At the r2SCAN level, a neutral Si vacancy (site 6 of 6) in Sn2Ge2Si3 [Cm] (42-atom cell) shows a largest shift of a host atom of 2.038 Å.
According to r2SCAN, the neutral Mg_i defect in Al3MgSr [No. 119] (supercell size: 45 atoms) has a largest shift of a host atom of 0.876 Å.
According to r2SCAN, the neutral He_i defect in GaHgRbF6 [No. 149] (supercell size: 27 atoms) has a largest shift of a host atom of 0.051 Å.
At the r2SCAN level, the neutral As_i defect in CuPtSrAs2 [No. 129] (supercell size: 30 atoms) shows a largest shift of a host atom of 1.113 Å.
According to r2SCAN, the neutral As_i defect in Sc2K2As2O [No. 139] (supercell size: 35 atoms) has a largest shift of a host atom of 1.222 Å.
At the HSE06 level, a neutral Sn-on-Ti antisite in Ba3Ti2SnO9 [Cmm2] (30-atom cell) shows a largest shift of a host atom of 0.159 Å.
According to r2SCAN, a neutral H interstitial in RuAgBi2O6 [R3] (30-atom cell) has a largest shift of a host atom of 0.256 Å.
At the r2SCAN level, the neutral B_i defect in InPd5 [No. 155] (supercell size: 24 atoms) shows a largest shift of a host atom of 0.222 Å.